Simulation summary

B-type Y₂O₃; hybrid DFT (HSE06); computed least direct gap 5.82 eV; computed band gap with spin-orbit coupling 5.60 eV; vs measured: Y2O3 (Ia-3): band gap = 5.6 eV (approximate value); Y2O3 (cubic, Ia-3): band gap = 5.6 eV
radium antimonide (Ra₁₁Sb₁₀) (No. 71); r2SCAN+rVV10; energy of formation -1.13 eV/atom
Nd2(C4H4O4)2(C2O4)·2H2O (P-1); r2SCAN+rVV10; depth of the self-trapped hole's level 3.13 eV; hole self-trapping energy 1.22 eV
K₂TeO₃ (No. 147), (21̄1̄2)-oriented surface; DFT (r2SCAN); surface energy 0.30 J/m2